Calculated properties

| crystal | symmetry | case | theory | remark | result |
|---|---|---|---|---|---|
| gas-phase reaction Ru(EtCp)(dmpd) + NH3 → Ru(EtCp)(NH2) + Hdmpd | - | dmpd: 2,4-dimethylpentadienyl | CCSD(T)//PBE0-D3(BJ) | not checked against measurements; the saddle lies below the separated products; the barrier from the reactants' complex may be much higher | one-step activation enthalpy at 298 K relative to the separated reactants 106.5 kJ/mol |
| gaseous Mn(OAc) | - | name: (acetato)manganese | binary-encounter-Bethe (BEB) theory on Hartree-Fock orbitals with an ωB97M-V threshold | not checked against measurements; Hartree-Fock's electronic state may differ from DFT's | total electron-impact ionization cross section at 50 eV 9.08 Å²; total electron-impact ionization cross section at 70 eV 9.89 Å²; total electron-impact ionization cross section at 100 eV 9.97 Å²; total electron-impact ionization cross section at 200 eV 8.49 Å²; total electron-impact ionization cross section at 500 eV 5.34 Å²; total electron-impact ionization cross section at 1000 eV 3.35 Å² |
| a 6-atom Mo cluster on α-cristobalite SiO2(101) with 4.9 F per nm² | - | lowest form found, unreacted with the surface | HSE06+D3(BJ)//r2SCAN+rVV10 | the same calculation in r2SCAN+rVV10 missed its lab check; rests on an intact structure that is metastable against reacting with the surface | island binding energy per atom with respect to well-separated adatoms (> 0 if bound) 2.43 eV; per-atom atomisation energy of the adsorbed cluster into gas-phase atoms, leaving the clean slab 2.76 eV; splitting energy into 4-atom + 2-atom adsorbed clusters 4.63 eV |
| pseudomorphic iridium on molybdenum (110) | - | - | r2SCAN+rVV10 | this method missed its lab check on wetting | film growth energy per atom for ML 1 with unstrained bulk metal as the reference (negative sign = wetting) -0.39 eV; ΔE per atom for adding monolayer 2 from unstrained bulk metal 0.59 eV; ΔE per atom for adding monolayer 3 from unstrained bulk metal 0.28 eV; formation energy of the first monolayer per unit area, from the bulk metal and the bare substrate -0.89 J m⁻²; Eb(1 ML) = (E_slab + N E_atom − EML/slab)/N 7.97 eV; energy of the substrate-capped first monolayer relative to the uncapped overlayer, per film atom 0.42 eV |
| 4H-SiC | - | V_C–F_C pair, 4H polytype, charge -1, C1 symmetry, atom: the defect's F, with 1 Si as neighbours | HSE06 at r2SCAN's lattice | - | ωE (stiffest axis, all other atoms clamped) 651 cm⁻¹ |
| pristine W(110) | - | reaction HfCp(NMe2)3 → C11H22HfN3* + H* (by C-H scission; HfCp(NMe2)3 = (cyclopentadienyl)tris(dimethylamido)hafnium) at a full inhibitor layer of diethyl sulfide (bound by Et2S → C2H5S* + C2H5*; 2.7 per nm²), lateral cell area: 1.48 nm² | r2SCAN+rVV10 | not checked against measurements; the inhibitors move aside, over an unknown barrier | apparent activation energy relative to the separated reactants 0.79 eV; activation barrier from the adsorbed state 1.57 eV; shift of the transition-state energy by the inhibitor, inhibited less uninhibited surface, each at its best site 4.00 eV; reaction energy to the adsorbed products, relative to the separated reactants 0.45 eV |
| gas-phase dissociation TiMeF → TiF + CH3 | - | - | B2GP-PLYP-D3(BJ)//ωB97X-D3(BJ) | not checked against measurements | BDE(0 K) 2.71 eV |
| surface-bound MoO(OH) on (10-11)-oriented hexagonal MoSi2 with silicon termination | - | - | rev-vdW-DF2 | - | q_ads (Bader) -1.46 e; Δφ on adsorption at 1.07 nm² per adsorbate -0.42 eV; highest harmonic vibrational frequency of the adsorbate 3478 cm⁻¹ |
| bond scission in SiH2I2* yielding SiH2I* + I* on Si-terminated CoSi2(111) after adsorption of an additional 16.1 Si atoms nm⁻² | - | simulation cell of 1.12 nm² in the surface plane | harmonic transition-state theory on optB88-vdW//rev-vdW-DF2 | the same calculation in rev-vdW-DF2 missed its lab check on clean surfaces' barriers | log₁₀ of the forward rate constant kf (s⁻¹) at 200 °C 7.2; log₁₀ of the forward rate constant kf (s⁻¹) at 300 °C 8.1; log₁₀ of the forward rate constant kf (s⁻¹) at 400 °C 8.7; log10 of the reverse rate coefficient in s⁻¹ per surface site at 300 °C, for unit coverages of the reacting species -1.3; reactive sticking coefficient at 300 °C (log10) -3.6 |
| NiSi | Pnma | interstitial B diffusion, at the highest-energy transition state for diffusion along [100], B coordinated by 3 Si and 3 Ni | r2SCAN | - | lower vibrational energy ħω of B perpendicular to the migration path (host atoms fixed) 74 meV; energy ħω of the higher of the two B modes transverse to the diffusion path (frozen lattice) 100 meV |
| CF3C(O)O* → CF3CO* + O* on Ir(111) | - | - | RPBE//rev-vdW-DF2 | not checked against measurements | surface reaction energy ΔE, each adsorbate in its own cell 0.57 eV |
| hydroxylated w-ZnO(0001) with a bridging OH coverage of 5.6 nm⁻² | - | surface Zn atom (bonded to 3 O, and to Cl of the adsorbate; 1.4 Å below the adsorbate-free surface's top heavy atom; one of 3 alike) beside reacted BCl3 (split into BCl (on O) and 2 × Cl (on Zn)), 0.92 nm⁻² coverage | r2SCAN ΔSCF on r2SCAN+rVV10 geometries | its lab check passed, but had no case like this; the slab has an unscreened polarization field; other products may be lower | screening component of the substrate-referenced zinc 2p3/2 binding-energy shift 0.09 eV |
| the reaction cyclo[CH(Si)CHCHCHCH]* → (Cp)* + Si* on Ni-terminated δ-Ni2Si(100) (axes b < a < c) | - | - | harmonic transition-state theory on r2SCAN+rVV10//rev-vdW-DF2 | the same calculation in rev-vdW-DF2 missed its lab check on barriers; the surface itself rearranges | log10 of the reverse rate coefficient in s⁻¹ per surface site at 300 °C, for unit coverages of the reacting species 10.2 |
| 5-atom Al cluster on CH3-terminated Si(111), with one CH3 per top-layer Si atom | - | most favorable lying-down configuration | r2SCAN+rVV10 | may include a change of the surface itself | shortest intracluster Al–Al distance 2.47 angstrom; closest contact with a surface H atom 3.12 angstrom; Hirshfeld-partitioned net spin moment on the supported cluster 0.8 μ_B; adhesion energy from a single-point free-cluster reference at the supported geometry (positive if bound) 0.50 eV |
| antipolar orthorhombic (Pbca) HfO2 co-doped with 6.25 cat.% Al and 6.25 cat.% Nb | - | fully relaxed, single Hf28Al2Nb2O64 SQS | r2SCAN+rVV10 | not checked against measurements | pseudocubic short-axis length 4.959 angstrom; intermediate pseudocubic lattice parameter 5.026 angstrom; pseudocubic long-axis length 5.189 angstrom |
| fcc Rh(110) with an O coverage of 16.3 atoms/nm², randomly deposited and annealed | - | arithmetic mean, n = 2 samples, simulation cell 123 Å² in area | r2SCAN + Boltzmann transport | this method missed its lab check; a lower electronic state was found but not used | complement of the specularity parameter, 1 - p (0 for specular scattering) 0.901; current-direction-averaged slope of film resistivity versus inverse thickness per surface, thick-film limit 5.38 μΩ cm nm; excess resistivity × film thickness per surface, thick-film limit, for current flow along [1-10] 4.25 μΩ cm nm; excess resistivity × film thickness per surface, thick-film limit, for current flow along [001] 6.50 μΩ cm nm |